compound & symmetry & system & method & remark & result & experimental value \\
\hline
LiMgSn2Ta3WO16 & P1 & - & r2SCAN & - & calculated density 7.58 g/cm3; energy above the lowest-energy combination of other phases 55 meV/atom; cohesion energy 6.22 eV atom⁻¹ & - \\
(0001)-oriented VMoReN3 surface & R-3m, no. 166 & - & r2SCAN & - & E_surf 1.68 J/m^2 & - \\
Ce8Pt2ZrO20 & C2/m, no. 12 & - & r2SCAN+U & - & calculated density 7.83 g/cm3; energy above the lowest-energy combination of other phases 48 meV/atom & - \\
Sn2TeSe3 & R-3m & - & r2SCAN+rVV10 & - & net magnetic moment μ 0.00 Bohr magnetons per atom & - \\
SrY2Te4 & Pnma & - & r2SCAN+rVV10 & - & B_0 45 GPa & - \\
Y3C4 & P4/mnc & - & r2SCAN & - & formation energy -0.47 eV atom⁻¹ & - \\
Y3Ni & Pnma & - & r2SCAN & - & V/N 26.7 Å³/atom & - \\
InBrCl2 & Cccm, no. 66 & - & r2SCAN+rVV10 & - & calculated density 3.95 g/cm3; energy above the lowest-energy combination of other phases 1 meV/atom; cohesion energy 2.97 eV atom⁻¹ & - \\
barium tetratitanate & Pmmn, no. 59 & - & HSE06 & - & computed E_g^dir 4.69 eV; computed E_g (with SOC) 4.43 eV & band gap 3.7 eV \\
MgPH & C2, no. 5 & carriers: holes & HSE06 with spin-orbit coupling where it matters, at 300 K & - & hole density-of-states effective mass (HSE06) 2.65 m_0 & - \\
K17Mg9CdOF35 & I4mm, no. 107 & - & r2SCAN+rVV10 & - & energy above the lowest-energy combination of other phases 37 meV/atom & - \\
BaYThSnNS & P4/nmm, no. 129 & - & r2SCAN+rVV10 & - & shear modulus G 31 GPa; Young's modulus (Y) 81 GPa & - \\
Sc3HfN4 & Cmmm, no. 65 & - & r2SCAN & - & B_0 230 GPa & - \\
(001)-oriented SrYMgTaO6 surface & Pc, no. 7 & - & r2SCAN & may be polar & E_surf 1.55 J/m^2 & - \\
La3MoO7 & P212121, no. 19 & - & r2SCAN+U & - & maximum local moment m_max 0.49 μ_B; saturation magnetization 0.00 T; FM stabilisation energy against the most favourable competing order -22 meV per magnetic atom & - \\
ZnHfN2 & P3m1, no. 156 & - & an optimally tuned hybrid (PBE-based, with a spin-orbit correction) & - & computed band gap indirectness (E_dir − E_g) from the optimally tuned hybrid 0.28 eV & - \\